r2SCAN+U predicts that Cs3NiO2(O2)2 (P1) has a magnetic moment per atom of 0.3 μB/atom. r2SCAN gives LiPdIrF$_{6}$ (No. 163) a magnetic moment per atom of 0.0 μB/atom.